DFT results

Compound; Symmetry; Case; Theory; Result
Y₅Te; P4/mmm; -; optB88-vdW; electronic DOS in a window of about ±0.4 eV centered on the Fermi energy 1.376 states/eV per atom
Ru₃CuAl₂; P3̄m1; -; HSE12s; calculated band gap 0.00 eV
InGa₂Al₂Sb₅; Cm; (010) surface, 8.8 Å film; optPBE-vdW; VBM depth below vacuum 4.86 eV
NbPd₂Al₃; P4/mmm; (101) surface, 8.5 Å film; MS-PBEl; calculated band gap 0.00 eV